SrPdSb in P6_3/mmc, neutral Sr antisite on the Sb site (Sr(Sb)), 24-atom simulation cell, with respect to the elemental phases
functional: SCAN+rVV10
remark: doubtful: it includes the strain energy of another functional's geometry
formation energy E_f: 2.3 eV